Calculated properties

HSE06 + spin-orbit coupling predicts that conduction electrons in ordered ZnSe0.2S0.8 (No. 156) has a thermopower S with 1e+18 carriers/cm³ at 300 K of -283 μV K⁻¹, a thermopower S with 1e+19 carriers/cm³ at 300 K of -111 μV K⁻¹ and a thermopower S with 1e+20 carriers/cm³ at 300 K of -31 μV K⁻¹.
r2SCAN meta-GGA gives Fe5O8 (No. 12) a magnetic polarization J of 0.17 T.
r2SCAN+rVV10 gives C6H10AuCl (No. 76) an EFG Vzz (Au) of -46.8 ×10²¹ V/m², an Au-site field-gradient asymmetry parameter of 0.79, an Au NQCC (absolute value) of 620 MHz and a max. NQR freq. (Au) of 340 MHz.
r2SCAN with HSE06 band edges predicts that W_Ta in TaAlO4 (No. 109) has a number of unpaired electrons (q = -1) of 2.
r2SCAN meta-GGA gives MgAg2GeO4 (No. 82) a square root of the per-axis mean-square displacement (MSD) of Ag at 0 K of 0.055 Å, a square root of the per-axis mean-square displacement (MSD) of Mg at 0 K of 0.053 Å, a square root of the per-axis mean-square displacement (MSD) of Ge at 0 K of 0.039 Å and a square root of the per-axis mean-square displacement (MSD) of O at 0 K of 0.061 Å.
r2SCAN + spin-orbit coupling gives RhFe4 (No. 87) a MAE density of 0.17 MJ/m³, a magnetocrystalline anisotropy (MCA) of 0.017 meV per magnetic atom, an anisotropy field of 0.19 T, a dimensionless magnetic hardness (κ) of 0.20 and a theoretical limit of the magnetic energy product (BH)_max of 318 kJ/m³.
r2SCAN meta-GGA predicts that neutral Vac_O in V2Ca2O7 (No. 12) (under O-rich conditions, 4i site with fractional coordinates 0.39, 0, 0.71) has an E_f of 5.3 eV.
r2SCAN + spin-orbit coupling gives Cu4MnSc5 (No. 123) a Mn orbital magnetic moment (spin quantization axis along a) of 0.007 μ_B and a m_orb(Mn) for M ∥ c of 0.009 μ_B.
HSE06 hybrid DFT predicts that B_Si in ordered Ba1.5Ca0.5Si (No. 72) has an E(2+/0) - E_VBM of 0.01 eV, an E_CBM - E(2+/0) of 0.33 eV, an E(0/−) - E_VBM of 0.33 eV and an E_CBM - E(0/−) of 0.01 eV.
r2SCAN+rVV10 predicts that Cs2NbAt2Br4 (I4/mmm) has a shortest Nb–Br bond length of 2.58 Å, a shortest Nb–At bond length of 2.92 Å and a shortest Cs–Br bond length of 3.92 Å.
HSE06 hybrid DFT gives beta-FeSe (P4/nmm) a theoretical minimum vertical gap between the valence and conduction bands of 2.08 eV.
r2SCAN meta-GGA predicts that V2TiLi3O6 (No. 2) has a minimum spin-wave velocity of 1.9 km s⁻¹.